When the intrinsic stacking fault (ISF) on (111) in In1 P1 (F-43m, no. 216) is calculated with PBEsol on r2SCAN geometries, the fault energy is 19.9 mJ/m². We ran RPBE on r2SCAN geometries on the intrinsic stacking fault on (111) in Al (Fm-3m) (under 3% compressive strain along the plane's normal, counting the work against that constant stress) (remark: not checked against measurements) and found that its fault energy is 148 mJ/m². When the prismatic-plane stacking fault on (11-20) in O1 Zn1 (P63mc, no. 186) (1/2[1-101] translation across the fault plane) is calculated with DFT (r2SCAN) (remark: not checked against measurements), the fault energy is 522 mJ/m². We ran DFT (r2SCAN) on the twin lamella three spacings thick on (111) in Pb (Fm-3m) (both faces together) (remark: not checked against measurements) and found that its fault energy is 46.6 mJ/m² and its fault energy before relaxation is 52.8 mJ/m². We ran HSE06 on r2SCAN geometries on the (0001) extrinsic stacking fault in Cd1 Se1 (P63mc, no. 186) (remark: not checked against measurements) and found that its fault energy is 1.5 mJ/m². When the intrinsic stacking fault (ISF) on (111) in S1 Zn1 (F-43m, no. 216) (2% in-plane biaxial tension (strain)) is calculated with HSE06 on r2SCAN geometries (remark: not checked against measurements), the fault energy is 7.4 mJ/m². When the (0001) I2 intrinsic stacking fault in Ga1 N1 (P63mc, no. 186) (ε_⊥ = −3% (tension positive), energies as enthalpies at the resulting constant normal stress) is calculated with LDA on r2SCAN geometries (remark: not checked against measurements), the fault energy is 50.4 mJ/m². When the intrinsic stacking fault (ISF) on (111) in Si (Fd-3m, no. 227) is calculated with LDA on r2SCAN geometries, the fault energy is 36.2 mJ/m². We ran DFT (r2SCAN) on the prismatic stacking fault on (11-20) in GaAs (P63mc) (with a shift of 1/2[1-101]) (remark: not checked against measurements) and found that its fault energy is 457 mJ/m². We ran HSE06 on r2SCAN geometries on the antiphase boundary on (112) in GaP (F-43m) (after sliding sideways from the ideal structure, mean of two inequivalent boundaries) (remark: not checked against measurements; the cell has little or no gap; the two boundaries charge each other, so it depends on their spacing) and found that its fault energy is 913 mJ/m². We ran HSE06 on r2SCAN geometries on the single Shockley stacking fault (1SSF) (3,1) on the (0001) plane of C1 Si1 (P63mc, no. 186) (4H polytype, Zhdanov notation read towards the Si face, free-electron concentration n = 2×10²⁰ cm⁻³) (remark: not checked against measurements) and found that its fault energy is -5.0 mJ/m². When the (0001) extrinsic stacking fault in Sc (P63/mmc, no. 194) is calculated with DFT (r2SCAN) (remark: not checked against measurements), the fault energy is 299 mJ/m² and the fault energy before relaxation is 315 mJ/m². We ran DFT (r2SCAN) on the prismatic stacking fault on (11-20) in AlN (P63mc) (with a shift of 1/2[1-101]) (remark: not checked against measurements) and found that its fault energy is 1136 mJ/m². When the intrinsic stacking fault (ISF) on (111) in Ge (Fd-3m, no. 227) (2% in-plane biaxial tension (strain)) is calculated with LDA on r2SCAN geometries (remark: not checked against measurements), the fault energy is 87.5 mJ/m². When the I1 stacking fault on (0001) in InN (P63mc) is calculated with DFT (r2SCAN) (remark: not checked against measurements), the fault energy is 42.0 mJ/m² and the fault energy before relaxation is 42.8 mJ/m². We ran LDA on r2SCAN geometries on the inversion domain boundary of the type IDB* on (11-20) in BN (P63mc) (remark: not checked against measurements) and found that its fault energy is 999 mJ/m². When the intrinsic stacking fault (ISF) on (111) in Pd (Fm-3m, no. 225) (ε_xx = ε_yy = −2%, with x and y in the plane) is calculated with DFT (r2SCAN) (remark: not checked against measurements), the fault energy is 135 mJ/m². We ran LDA on r2SCAN geometries on the (112) antiphase boundary in Al1 Co1 (Pm-3m, no. 221) (1/2[11-1] shift, after a sideways translation away from the ideal geometry) (remark: the same calculation in r2SCAN missed its lab check) and found that its fault energy is 1415 mJ/m². When the coherent twin interface on the (111) plane in Cd1 Te1 (F-43m, no. 216) (rotation twin, stretched equally by 2% along both in-plane directions) is calculated with PBEsol on r2SCAN geometries (remark: not checked against measurements), the fault energy is 7.1 mJ/m². When the I1 stacking fault on (0001) in Zr (P63/mmc) (under 3% tensile strain along the plane's normal, counting the work against that constant stress) is calculated with DFT (r2SCAN) (remark: not checked against measurements), the fault energy is 159 mJ/m². When the coherent twin interface on the (111) plane in Al1 Sb1 (F-43m, no. 216) (rotation-type twin, free-carrier density 10×10²⁰ e⁻/cm³) is calculated with HSE06 on r2SCAN geometries (remark: not checked against measurements; the cell has little or no gap), the fault energy is 8.5 mJ/m². We ran DFT (r2SCAN) on the coherent twin boundary on (111) in Ir (Fm-3m) (under 3% compressive strain along the plane's normal, counting the work against that constant stress) (remark: not checked against measurements) and found that its fault energy is 201 mJ/m². When the SESF on the (111) plane of Pt3 Ti1 (Pm-3m, no. 221) (displacement vector 1/3[-1-12] on each of two successive planes) is calculated with RPBE on r2SCAN geometries (remark: the same calculation in r2SCAN missed its lab check), the fault energy is -74.4 mJ/m². We ran HSE06 on r2SCAN geometries on the intrinsic stacking fault on (111) in C (Fd-3m) (under 3% tensile strain along the plane's normal, counting the work against that constant stress) (remark: not checked against measurements) and found that its fault energy is 140 mJ/m². We ran DFT (r2SCAN) on the coherent twin interface on the (10-12) plane in Ru (P63/mmc, no. 194) (remark: not checked against measurements) and found that its fault energy is 981 mJ/m². We ran PBEsol on r2SCAN geometries on the twin lamella three spacings thick on (111) in BeSe (F-43m) (both faces together) (remark: not checked against measurements) and found that its fault energy is 21.6 mJ/m². We ran LDA on r2SCAN geometries on the coherent twin interface on the (111) plane in Al1 Ti1 (P4/mmm, no. 123) (ε_⊥ = +3% (tension positive), energies as enthalpies at the resulting constant normal stress) (remark: not checked against measurements) and found that its fault energy is 78.8 mJ/m². We ran DFT (r2SCAN) on the (110) antiphase boundary in Ga1 Sb1 (F-43m, no. 216) (ε_⊥ = +3% (tension positive), energies as enthalpies at the resulting constant normal stress) (remark: not checked against measurements) and found that its fault energy is 191 mJ/m². When the coherent twin boundary on (111) in Au (Fm-3m) (under 2% tensile biaxial strain in the plane) is calculated with DFT (r2SCAN) (remark: not checked against measurements), the fault energy is 34.4 mJ/m². We ran PBEsol on r2SCAN geometries on the superlattice intrinsic stacking fault on the (111) plane of Au1 Cu3 (Pm-3m, no. 221) (1/3[-1-12] translation across the fault plane) (remark: the same calculation in r2SCAN missed its lab check) and found that its fault energy is 69.0 mJ/m². We ran DFT (r2SCAN) on the Holt IDB on the (10-10) plane of As1 In1 (P63mc, no. 186) (with an in-plane translation away from the ideal structure) (remark: not checked against measurements) and found that its fault energy is 425 mJ/m². When the (0001) I3 (T2) stacking fault in Hf (P63/mmc, no. 194) is calculated with PBEsol on r2SCAN geometries (remark: not checked against measurements), the fault energy is 397 mJ/m².